Calculated properties

cubic cesium hexachlorostannate (#225), temperature: 300 | Boltzmann equation in PET-MAD, on a structure that the potential relaxed and DFT didn't | phonon ⟨Γ/ω⟩ at 300 K (MLIP, BTE): 8.32 %
orthorhombic La₄PdCu₃ (#25) | DFT-PBEsol | shear modulus: 13 GPa | modulus of elasticity in tension: 35 GPa